| formula | space group | system | theory | defect formation enthalpy ΔH_f [eV] |
|---|---|---|---|---|
| monoclinic As5Ga4In2P | Cm | neutral missing As atom (site 3 of 5), vs. pure elements, 36 atoms/cell | DFT (PBEsol) | 3.32 |
| tetragonal In2PdSn4Sr2 | I4/mmm | neutral In on the Sn site, vs. pure elements, 36 atoms/cell | DFT (r2SCAN) | -0.22 |